First-principles data

Formula & Space group & System & Functional & Remark & Result \\
\hline
rutile VO2 & P42/mnm & (001) surface, 7.0 Å film & LDA & - & density of states N(E) averaged over approximately E$_{F}$ ± 0.2 eV 0.632 states/eV per atom; spin polarisation near the Fermi level 21.81 %; largest local magnetic moment (spin contribution) 0.432 Bohr magnetons \\
ordered CaTe$_{0.5}$Se$_{0.5}$ & P4/mmm & - & LDA & - & G$_{VRH}$ 33.01 GPa; E$_{Hill}$ 81.03 GPa; mixing enthalpy with respect to Fm$\bar{3}$m CaTe and Fm$\bar{3}$m CaSe 47.70 meV/atom; Poisson's ratio (Voigt–Reuss–Hill average) 0.227; longitudinal wave velocity of the polycrystalline aggregate 4.652 km/s; S-wave velocity of the polycrystalline material 2.763 km/s \\
Co$_{2}$PtAl & I4/mmm & - & LDA & - & density of states N(E) averaged over approximately E$_{F}$ ± 0.2 eV 1.086 states/eV per atom; average electron speed at the Fermi level 2.481 10⁵ m/s; spin polarisation near the Fermi level -57.45 %; largest local magnetic moment (spin contribution) 1.304 Bohr magnetons \\
ThGaSi & I$\bar{4}$m2 & (100) slab, 6.2 Å film & r²SCAN+D3(BJ)-ATM & - & surface formation energy 1.4 J/m^2 \\
Ru$_{2}$Ir & P$\bar{3}$m1 & - & WC & - & density of states N(E) averaged over approximately E$_{F}$ ± 0.2 eV 0.909 states/eV per atom; average electron speed at the Fermi level 6.073 10⁵ m/s \\
CuAuSn & I4/mmm & neutral Au vacancy ($\mathrm{V_{Au}}$), 30-atom cell & PBEsol & - & mean radial displacement of the defect's first coordination shell (positive outward) -0.106 Å; displacement d$_{max}$ of the most displaced host atom 0.258 Å \\
GeSiN$_{2}$O & Cm & Si-site Sb ($\mathrm{Sb_{Si}}$), 1 in 6 & HSE06@PBE & doubtful & theoretical largest energy gap near the Fermi level 1.665 eV \\
Al$_{2}$NP & P3m1 & - & PET-OMAD-S (machine-learned potential) & - & lowest zone-center optical phonon frequency (negative if imaginary) 141.2 1/cm \\
YCI & C2/m & Y-site Sc ($\mathrm{Sc_{Y}}$), 12.5% Sc & r²SCAN+D3(BJ) & - & unit cell dimension a 7.227 Å; cell parameter along the b axis 3.866 Å; lattice parameter c 10.43 Å; mean dopant–neighbour distance over the 5 closest atoms 2.502 Å; change in cell volume per atom -1.248 % \\
NiGa2S4 & P-3m1 & sheet, 2 layers & r²SCAN+D3(BJ) & not the ground state & largest local magnetic moment (spin contribution) 1.385 Bohr magnetons \\
Ba$_{3}$Zr$_{2}$SnO$_{9}$ & Cmmm & - & PBEsol & - & ΔH$_{f}$ -3.2 eV per atom \\
BiCuSeO & P4/nmm & (100) slab, 5.8 Å film & r²SCAN & - & surface formation energy 0.6 J/m^2 \\